Calculated properties

substitutional P on the Si site with added H near the Si4O5N2/Si(001) interface, d_int = 1.0 Å (in Si, from interface #1); HSE06 (remark: one site in one model; this method missed its lab check); isotropic part of the P-31 hyperfine tensor on the atom with the most spin, charge state +1 387.9 MHz
periclase (MgO), B substituting for Mg (B(Mg)), charge state -1, B relaxed off-center; HSE06 (partly with r²SCAN force constants) + T-matrix (remark: not checked against measurements; the defect's scattering is probably a little low; a charged defect's resonance can depend on the cell's size); lowest resonant phonon-scattering frequency, sharp or broad, from the scattering phase shifts 4.7 THz
Ir in Fm-3m, cubic, cleavage fracture on a (111) plane decorated with Nb_Ir substitutional defects, 3.91 Nb atoms/nm² (1 per 4 primitive in-plane cells), charge-neutral supercell, cleavage plane between atomic layers 2.22 Å apart, Nb in the crystal prior to cleavage; r2SCAN; partial charge on niobium from Bader analysis 1.62 e; shortest Nb-Ir interatomic distance 2.718 angstrom; elongation along the sheet normal 0.08 angstrom
In2O3 in the amorphous state, O atom (bonded to 3 In; 1.88 Å from the defect) at interstitial H (charge -1; as a hydroxyl; nearest metals In at 2.5 Å, In at 2.6 Å, In at 2.8 Å, In at 2.9 Å and In at 3.0 Å); HSE06 on r²SCAN geometries (remark: such values missed their lab check; a learned potential made the glass; it may ionize in a larger cell; metals trap two of the electrons, and in HSE06 such forms are almost never as stable as charge +1; includes a lasting rearrangement of the glass; the sign means little, as η is near 1); ¹⁷O quadrupolar coupling constant C_Q -2.46 MHz
β-Ga2O3 in C2/m, C on O's site next to Ca on Ga's site, charge 0, spin 1/2, on the O site with 3 Ga at a mean 1.91 Å and the Ga site with 6 O at a mean 2.00 Å, about C1 symmetry, nucleus: Ga with 6 O at 1.90 to 2.08 Å, 4.45 Å from the atom with the most spin; PBEsol on HSE06 geometries; nuclear quadrupole coupling constant (NQCC) of gallium-69 -10.6 MHz; Voronoi spin population of the atom 0.003 electrons
AlN in F-43m, in tension along [111], other stresses relaxed; r2SCAN; lateral strain in the [1-10] direction at 1% elongation -0.1 %; lateral strain in the [1-10] direction at 2.5% elongation -0.3 %; lateral strain in the [1-10] direction at 5% elongation -0.6 %; lateral strain in the [1-10] direction at 7.5% elongation -0.7 %; lateral strain in the [1-10] direction at 10% elongation -0.9 %; lateral strain in the [1-10] direction at 12.5% elongation -0.9 %
antipolar orthorhombic (Pbca) Hf0.5Zr0.5O2 with Ga on 6.25% of the cation sites and P on 6.25% of the cation sites, stress-free, one quasi-random Hf14Zr14Ga2P2O64 cell; HSE06 on r²SCAN+rVV10 geometries (remark: not checked against measurements); calculated E_g (counting any defect levels) 5.06 eV
NbAs in I41md, cleavage on the (001) plane, NbAs-type structure, cut between atomic planes 1.97 Å apart, with Nb outermost on one side and As on the other; r2SCAN (remark: r2SCAN probably overstates the clean faces' magnetism); max. atomic magnetic moment (rigid opening displacement δ = 1.05 Å) 0.37 μB; max. atomic magnetic moment (rigid opening displacement δ = 1.4 Å) 0.66 μB; max. atomic magnetic moment (rigid opening displacement δ = 1.9 Å) 0.88 μB; max. atomic magnetic moment (rigid opening displacement δ = 2.6 Å) 1.00 μB; max. atomic magnetic moment (rigid opening displacement δ = 3.6 Å) 1.03 μB; maximum atomic moment m_max in the large-separation limit of rigid cleavage 1.02 μB
[Pb(H3SiO4)2(H2O)2]⁰(aq), distorted seesaw, singlet, ligand bound by 2 O, protonated at O ×6; ligand, in any protonation state: silicate; ωB97M-V/SMD//B3LYP-D4 with no outer waters; IAO partial charge of Pb 1.28 e; average IAO charge per H3SiO4 ligand -0.70 e; mean IAO partial charge on the H₂O ligands 0.05 e; maximum hydrogen IAO charge 0.424 e
amorphous In-Ga-Zn-O (In:Ga:Zn = 3:1:2), Zn atom (neighbours O at 1.95, 2.02, 2.03 and 2.04 Å; nearest metal Zn at 3.08 Å; 2.2 Å from the defect) at an O vacancy (charge +2; the missing O was bonded to 2 In and 1 Zn; nearest metals Zn at 2.2 Å, In at 2.6 Å, In at 2.6 Å, Zn at 2.9 Å and In at 3.1 Å); LAK on r²SCAN geometries (remark: such values missed their lab check; a learned potential made the glass); ⁶⁷Zn quadrupole coupling C_Q (eQV_zz/h) 14.4 MHz; η_Q 0.24
amorphous InZnO_x (In/Zn = 1/5), Zn atom (bonded to 4 O at 1.89 to 2.04 Å), defect-free, melt-quenched sample 4; HSE06 on r²SCAN geometries (remark: such values missed their lab check; a learned potential made the glass; the sign means little, as η is near 1); ⁶⁷Zn quadrupole coupling C_Q (eQV_zz/h) 26.4 MHz
WO3 in P2_1/c, monoclinic, Br substituting for O (Br(O)), 2-fold W-coordinated 4e site, d_avg = 1.97 Å, growth conditions minimizing the formation energy, μ_Br = -1.08 eV and μ_O = -2.3 eV with the elemental references set to zero; r²SCAN with HSE06 band edges (remark: a lower state may be missing; the defect may not keep this charge in a larger cell; not checked against measurements); formation energy at the VBM for charge state +6 -5.34 eV
interstitial O near the interface of Al2SiO5 on GaN(0001), 4.6 Å into the amorphous Al2SiO5 from interface 2, the N face, (000-1), of GaN against Al2SiO5, bonded to 2 Al + 1 O at charge 0, bonded to 2 Al at charge -2; r2SCAN (remark: one site in one model; includes a wider rearrangement of the stack; the defect moves or rebonds away from this site; its depth differs with its charge; the same calculation in HSE06 missed its lab check); defect effective U parameter centered on charge state -1 -0.26 eV
free-standing ZrO2 slab (parent phase: monoclinic P21/c, orientation: (001), cation layers: 6), dopants in the second cation layer: 2 Ga for Zr and 1 O vacancy in a bare 2×1 cell of 54 Å²; r²SCAN+rVV10 (remark: not checked against measurements; the doped film is only metastable); energy of solution per Ga ion, β-Ga2O3 taken up, monoclinic ZrO2 given off 0.691 eV per Ga; vacuum-level offset of the doped film minus that of the undoped film (dopant-side face relative to the opposite face) 0.34 eV
alpha-quartz SiO2 in P3221, C on O's site next to interstitial Cu, net spin 1 μB at charge 0 and 0 μB at charge -1, in a metastable form at charge 0; DD-r²SCAN (remark: such values missed their lab check); vertical emission energy for recombination of a conduction band electron with the defect in charge state 0 3.01 eV; vertical absorption energy for exciting an electron from the defect at charge -1 to the conduction band 5.79 eV; vertical emission energy for radiative capture of a hole by the defect in charge state -1 4.79 eV; vertical optical ionization energy, hole to the valence band, initial charge state 0 7.57 eV
amorphous Ga-Zn oxide (Ga:Zn = 1:1), O atom (bonded to 2 Ga and 1 Zn; 2.92 Å from the defect) at an O vacancy holding one H (charge +1; as H on metal; the missing O was bonded to 2 Ga and 1 Zn; nearest metals Ga at 1.8 Å, Zn at 2.0 Å, Ga at 3.1 Å, Ga at 3.5 Å and Zn at 3.6 Å); r2SCAN (remark: not checked against measurements; a learned potential made the glass; without the cell's charged background, about 0.2 eV higher per unit of positive charge; with the core hole its sign may differ); O 1s binding energy shift in the initial-state approximation, relative to the O mean in the pristine film 0.03 eV; initial-state ΔBE(O 1s) vs. the same atom without the defect 0.08 eV